When an O atom (of a hydroxyl; neighbours Ga at 1.92 Å (which has 5 O), In at 2.18 Å (5 O); H at 0.971 Å; 0.97 Å from the defect) at interstitial H (charge -1; as a hydroxyl; nearest metals Ga at 2.4 Å, In at 2.7 Å, Ga at 2.7 Å, In at 2.9 Å and Ga at 3.2 Å) in amorphous InGaZnO4 cooled from the melt at 3 K/ps is calculated with r²SCAN ΔSCF (remark: a learned potential made the glass; it may ionize in a larger cell; metals trap two of the electrons, and in HSE06 such forms are almost never as stable as charge +1; without the cell's charged background, about 0.2 eV higher per unit of positive charge), the O 1s core-level shift (CLS) from the mean O binding energy in the pristine film is 1.23 eV.